DFT results

| Formula | Space group | Case | Method | Remark | ⁶⁹Ga isotropic hyperfine coupling [MHz] | Axial hyperfine coupling constant b of ⁶⁹Ga (with A∥ = a + 2b) [MHz] |
|---|---|---|---|---|---|---|
| wurtzite GaN | P63mc | defect pair of gallium-site silicon and gallium-site iron, charge +1, spin 5/2, about C1 symmetry, nucleus: Ga with 4 N at 1.95 Å, 3.2 Å from the atom with the most spin | PBEsol on HSE06 geometries | the isotropic part lacks core polarization | 10.4 | 1.32 |
| zinc-blende GaAs | - | defect pair of a gallium-on-arsenic antisite and a gallium-on-arsenic antisite, charge -1, spin 1/2, about C1 symmetry, nucleus: Ga with 3 As at 2.45 to 2.53 Å and 1 Ga at 2.54 Å, 2.54 Å from the atom with the most spin | PBEsol on HSE06 geometries | sensitive to the k-mesh; rough, as it's sensitive to the k-mesh; the isotropic part lacks core polarization | 84.6 | 8.42 |
| zinc-blende GaP | - | defect pair of phosphorus-site tellurium and phosphorus-site oxygen, charge +1, spin 1/2, about C1 symmetry, nucleus: Ga with 4 P at 2.36 Å, 3.87 Å from the atom with the most spin, the lower in isotropic coupling's size of 2 such | PBEsol on HSE06 geometries | this charge is never the stable one; the isotropic part lacks core polarization | 101 | 4.21 |
| beta-Ga2O3 | C2/m | Sn on Ga's site next to Zn on Ga's site, charge +1, spin 1/2, on the Ga site with 4 O at a mean 1.84 Å and the Ga site with 6 O at a mean 2.00 Å, about Cs symmetry, nucleus: Ga with 4 O at 1.83 to 1.87 Å, 4.44 Å from the atom with the most spin, mean of 2 alike | HSE06 hybrid DFT | the isotropic part lacks core polarization | -3.33 | 0.76 |
| α-Al2O3 | R-3c | Ga on Al's site next to Ge on Al's site, charge 0, spin 1/2, about C3 symmetry, nucleus: Ga with 6 O at 1.90 to 2.05 Å, part of the defect, 2.79 Å from the atom with the most spin | r2SCAN on HSE06 geometries | this charge is never the stable one; the isotropic part lacks core polarization; in a test radical the isotropic part was over 25% off the all-electron value | -10.6 | 0.50 |
| quartz (SiO2) | P3221 | defect pair of silicon-site magnesium and silicon-site gallium, charge 0, spin 1/2, about C1 symmetry, nucleus: Ga with 4 O at 1.74 to 2.21 Å, part of the defect, 3.55 Å from the atom with the most spin | HSE06 hybrid DFT | the isotropic part lacks core polarization | -0.47 | 0.33 |
| ordered Hf0.5Zr0.5O2 | Pc | defect pair of hafnium-site tantalum and hafnium-site gallium, polar orthorhombic phase, Hf and Zr in alternate (001) planes, charge -1, spin 1/2, about C1 symmetry, nucleus: Ga with 6 O at 1.94 to 2.24 Å, part of the defect, 3.69 Å from the atom with the most spin | DD-PBE0 on HSE06 geometries | the isotropic part lacks core polarization | 4.81 | 0.36 |
| 4H-SiC | - | defect pair of silicon-site gallium and silicon-site beryllium, 4H polytype, charge 0, spin 1/2, on the hexagonal site of Si and the hexagonal site of Si, about C1 symmetry, nucleus: Ga with 4 C at 1.97 to 2.09 Å, part of the defect, 3.57 Å from the atom with the most spin | PBEsol on HSE06 geometries | not fully relaxed; probably depends on the cell's size; the isotropic part lacks core polarization | -19.8 | 4.54 |
| rutile TiO2 | - | defect pair of titanium-site gallium and titanium-site aluminum, charge -1, spin 1/2, about C1 symmetry, nucleus: Ga with 6 O at 1.94 to 2.06 Å, part of the defect, 2.06 Å from the atom with the most spin | HSE06 hybrid DFT | this charge is never the stable one; the isotropic part lacks core polarization | -51.3 | -0.86 |
| diamond cubic Si | Fd-3m | defect pair of interstitial cobalt and gallium on a lattice site, charge 0, spin 1, about C3v symmetry, nucleus: Ga with 4 Si at 2.35 to 2.45 Å and 1 Co at 2.43 Å, part of the defect, 2.43 Å from the atom with the most spin | DD-PBE0 on HSE06 geometries | the isotropic part lacks core polarization | -4.97 | -7.14 |